Simulation summary

At the PET-OMAD-S (machine-learned potential) level, an Al3ZnY4(110) slab (P4/mmm) (5.0-Å-thick slab) shows a surface energy per unit area of 1.1 J m-2.
According to LDA, a sheet of SnH2F2 (P21) (2 layers) has a hole eff. mass (directional harmonic avg.) of 2.679 mₑ.
At the PBEsol level, Al2InP2Sb (I-4m2) shows a polycrystalline shear wave velocity of 2.973 km/s and a Debye temperature derived from elastic moduli of 338.1 K.
According to PET-MAD-S 1.6 (machine-learned potential), an In3Pd2(100) slab (P4/mbm) (10.9-Å-thick slab) has a surface energy per unit area of 0.9 J m-2.